Compound & Symmetry & Method & Remark & Mixing energy relative to Na₂LiRhH₆ and Ag₂LiRhH₆ in the P3̄m1 structure [meV atom⁻¹] \\
\hline
NaAgLiRhH₆ & #156 & DFT-LDA & doubtful: the cell and its end members may not have kept one structure & 9.038 \\